Calculations on LaY$_{2}$As$_{3}$ (space group P$\bar{3}$m1, no. 164) with r2SCAN+rVV10 yield a DOS at the Fermi level of 0.071 per eV per atom. With r²SCAN, we obtain for BaLa$_{2}$MgRu (space group P4/mmm, no. 123) a DOS at the Fermi level of 0.70 per eV per atom. Calculations on Sc$_{2}$Pt$_{2}$Au (space group P4/mbm, no. 127) with r²SCAN yield a DOS at the Fermi level of 0.66 per eV per atom. Calculations on CeYb(PO$_{4}$)$_{2}$ (space group C2, no. 5) with r2SCAN+U yield a DOS at the Fermi level of 0.82 per eV per atom.